Computed values

* tetragonal K2LiScI6 (space group #87): r²SCAN50 calculated band gap 6.2 eV
* AgAuS2 (space group C2/m), +1% uniaxial strain along [100]: PBEsol+D3 density of states within about 0.2 eV of the Fermi level 0.126 states/eV per atom
* AsSCl (space group P21/m): rVV10 bulk modulus 26 GPa
* W3Ir5 (space group Amm2): DFT-LDA density of states within about 0.2 eV of the Fermi level 0.575 states/eV per atom
* monoclinic NbSn2PtSe8 (space group #10): optPBE-vdW volume 26 Å³ per atom
* tetragonal InAlP2 (space group #115): r²SCAN volume 23 Å³ per atom
* AgSF6 (space group Fm-3m): DFT-LDA formation energy -1.6 eV per atom
* monoclinic Gd3RbNa2S6 (space group #12): GGA-PBEsol lattice constant a 6.969 Å, lattice constant b 12.07 Å, lattice constant c 7.363 Å, density 4.497 g/cm³, mean distance to the nearest neighbour 2.801 Å, β of the conventional cell 108.4 °
* 1T-MnSe2 (space group #164), +0.75% biaxial strain in the (0001) plane: r²SCAN+rVV10 magnetic moment 1.0 μB per atom; vs experiment: MnSe2 (P-3m1): saturation moment per atom = 1.3 μB (monolayer, film, approximate, MBE-grown on GaSe-seeded GaAs)
* cubic MgHfAgZn (space group #216): DFT-LDA volume 17 Å³ per atom
* orthorhombic Sn3S2Se (space group #63): optB88-vdW (remark: doubtful: it includes the strain energy of another functional's geometry) formation energy -0.5 eV per atom
* tetragonal Pt2CuSi (space group #123): r²SCAN resistivity times mean free path, ρλ (in the basal plane) 11.52 10⁻¹⁶ Ω m², resistivity times mean free path, ρλ (along c) 10.62 10⁻¹⁶ Ω m²
* tetragonal GaAl2P2As (space group #119): r²SCAN+D3(BJ) volume 21 Å³ per atom
* orthorhombic Ta3NbV4Al4 (space group #25): BEEF-vdW calculated band gap 0.0 eV
* Ti2TaAl (space group Fm-3m): rev-vdW-DF2 density of states within about 0.2 eV of the Fermi level 1.057 states/eV per atom, mean Fermi velocity 3.021 10⁵ m/s
* cubic RbCs2P (space group #225): vdW-DF3-opt1 volume 37 Å³ per atom
* hexagonal PtAg5 (space group #189): HSE density of states within about 0.2 eV of the Fermi level 0.276 states/eV per atom
* trigonal GeAs4STe6 (space group #164): rVV10 lowest optical phonon at the zone centre (negative if imaginary) -57.56 cm⁻¹
* trigonal CaSn2Te3 (space group #164): r²SCAN+SOC electron effective mass 0.12 electron masses
* rhombohedral Ba2AuCuAl6 (space group #166): r²SCAN+rVV10+SOC density of states within about 0.2 eV of the Fermi level 0.316 states/eV per atom
* rhombohedral V4Mo (space group #166), at 8 GPa: AM05 density of states within about 0.2 eV of the Fermi level 1.319 states/eV per atom
* orthorhombic ZrSe5 (space group #63), -2.4% uniaxial strain along [001], other dimensions held: optPBE-vdW energy relative to the unstrained cell 3.831 meV/atom, uniaxial stress, positive in tension -1.846 GPa
* monoclinic Mg2Cd2Sn2Se5S (space group #8): r²SCAN hole mass (harmonic mean over directions) 0.460 m_e, energy of mixing from MgCdSnS3 and MgCdSnSe3 in the P3m1 structure 2.212 meV/atom
* tetragonal AgIn3As2Se2 (space group #115): GGA-PBEsol (remark: without LO-TO splitting) highest zone-center phonon 220 cm⁻¹